low-density a-InGaZnO$_4$ (ρ = 5.24 g/cm³), 8 O atoms (those within 4 Å of the defect) at an O vacancy holding one H (charge -1; as H on metal; the missing O was bonded to 2 Ga and 1 Zn; nearest metals Ga at 1.7 Å, Ga at 1.8 Å, Zn at 3.1 Å, Zn at 3.3 Å and In at 3.4 Å) by r2SCAN (remark: not checked against measurements; a learned potential made the glass; metals trap two of the electrons, and in HSE06 such forms are almost never as stable as charge +1; without the cell's charged background, about 0.2 eV higher per unit of positive charge) → site-averaged initial-state O 1s CLBE shift relative to the same sites without the defect 0.07 eV